Calculated properties

Calculations on AlB2-type CrB2 (space group P6/mmm) with r²SCAN yield a ΔEf of -0.35 eV atom⁻¹. Measurements on CrB2 (P6/mmm) find a formation enthalpy of -31 kcal/mol (C32, hexagonal).
Calculations on monoclinic CsLiSiP2 (space group C2/m, no. 12) with r2SCAN+rVV10 yield a ΔEf of -0.58 eV atom⁻¹.
With r²SCAN, we obtain for orthorhombic AgAu4In (space group Cmmm, no. 65) a ΔEf of -0.10 eV atom⁻¹.
Calculations on monoclinic La8Zn2Ga (space group C2/m, no. 12) with r²SCAN yield a ΔEf of -0.24 eV atom⁻¹.
With r²SCAN, we obtain for Zr6RhN (space group P-1) a ΔEf of -0.68 eV atom⁻¹.
Calculations on rhombohedral Li7PtO6 (space group R3, no. 146) with r²SCAN yield a ΔEf of -1.69 eV atom⁻¹.
With r²SCAN, we obtain for tetragonal CrNi2Zn (space group P4/mmm, no. 123) a ΔEf of -0.12 eV atom⁻¹.
With r²SCAN, we obtain for K3RuO5 (space group P3121) a ΔEf of -1.44 eV atom⁻¹.
With r2SCAN+rVV10, we obtain for AmTl9Po6 (space group I4/m) a ΔEf of -0.41 eV atom⁻¹.
Calculations on monoclinic Tl2Cu2MnS4 (space group C2/m, no. 12) with r²SCAN yield a ΔEf of -0.51 eV atom⁻¹.
Calculations on KLiThS3 (space group Cmcm) with r2SCAN+rVV10 yield a ΔEf of -1.94 eV atom⁻¹.
With r²SCAN, we obtain for tetragonal Eu2GaO3F (space group P4/nmm, no. 129) a ΔEf of -2.94 eV atom⁻¹.